First-principles data

We ran OFR2 on Pb2CdO2I2 [C2/m] and found that its theoretical smallest direct gap is 2.480 eV.
When tetragonal Ag1 Ga1 Mg2 Se4(100) surface [I-42m, no. 121] (thickness t = 11.9 Å) is calculated with r2SCAN, the theoretical smallest direct gap is 1.587 eV.
When a sheet of γ-InSe [R3m] (2 layers) is calculated with r²SCAN+D3(BJ), the theoretical smallest direct gap is 1.525 eV. Experimentally, bulk InSe (rhombohedral, R3m) has a smallest direct gap of 1.35 eV.
We ran r2SCAN on the (101) surface of RbCaCl3 [P4/mbm] (4.4 Å film) and found that its theoretical smallest direct gap is 5.979 eV.
When monoclinic Be1 P2(001) surface [P21/c, no. 14] (thickness t = 3.4 Å) is calculated with r2SCAN, the theoretical smallest direct gap is 1.020 eV.
We ran HSE06 on a two-dimensional structure of Ge2 H3 Si10 and found that its theoretical smallest direct gap is 1.833 eV.
We ran GW (G0W0 from r²SCAN) on monoclinic Cd2 Mg1 O3(010) surface [Cc, no. 9] (thickness t = 5.2 Å) and found that its theoretical smallest direct gap is 3.467 eV.
When trigonal As2 Cd2 K1 Rb1(11-20) surface [P-3m1, no. 164] (thickness t = 11.3 Å) is calculated with HISS, the theoretical smallest direct gap is 1.321 eV.
When the (11-20) surface of In4N3As [P3m1] (3.7 Å film) is calculated with HSE06, the theoretical smallest direct gap is 2.312 eV.
When a (010) slab of La2 O1 S2 (roughly 8 angstroms thick, using the ordered phase's crystallographic axes) is calculated with LDA, the theoretical smallest direct gap is 2.021 eV.
We ran HSE06 on rhombohedral Pb3 S2 Se3 Sn2 [R3m, no. 160] and found that its theoretical smallest direct gap is 0.341 eV.
We ran HSE06 on tetragonal Bi1 Mg1 Rb1(100) surface [P4/nmm, no. 129] (thickness t = 9.9 Å) and found that its theoretical smallest direct gap is 0.920 eV.
We ran HSE06 on beta-LiAlH4(001) surface (thickness t = 13.0 Å) and found that its theoretical smallest direct gap is 5.337 eV.
We ran HSE06 on hexagonal As1 Ca2 Cu2 P1(11-20) surface [P-6m2, no. 187] (thickness t = 6.1 Å) and found that its theoretical smallest direct gap is 1.128 eV.
We ran HSE06 on orthorhombic Cd1 Mg1 Te2(110) surface [Pmc21, no. 26] (thickness t = 4.0 Å) and found that its theoretical smallest direct gap is 3.082 eV.
We ran HISS on monoclinic Cd1 Mg2 Se4 Zn1(010) surface [Cm, no. 8] (thickness t = 10.4 Å) and found that its theoretical smallest direct gap is 3.462 eV.